First-principles data

Mg<sub>4</sub>KSb<sub>3</sub> (P4/mmm, No. 123) | r²SCAN | volume per atom 30.6 Å³/atom
TiBi<sub>2</sub>PbO<sub>6</sub> (R3, No. 146) | r²SCAN | volume per atom 15.1 Å³/atom
Mg<sub>2</sub>CaS<sub>3</sub> (Immm, No. 71) | PET-MAD-S 1.6 (machine-learned potential) | volume per atom 19.5 Å³/atom
Sc2SiSe (R-3m) | GGA-PBEsol | volume per atom 19.8 Å³/atom